{"compound": "bare W(110) surface", "system": "reaction SiH(NMe2)3 → Si(NMe2)3* + H* (SiH(NMe2)3 = tris(dimethylamino)silane) at a full inhibitor layer of aniline (bound by aniline → C6H6N* + ½ H2; 2.7 per nm²), A = 1.48 nm² per cell", "method": "r2SCAN+rVV10", "Bader charge of the reacting W atom at the transition state [e]": 0.38, "Bader charge of the reacting Si atom at the transition state [e]": 2.45, "Bader charge of the reacting H atom at the transition state [e]": -0.35}